Computed values

* CaCdSn4Cu2O8 in I4mm: PBE+D3(BJ) (remark: doubtful) electronic density of states near the Fermi level (within about 0.4 eV) 0.237 states/eV per atom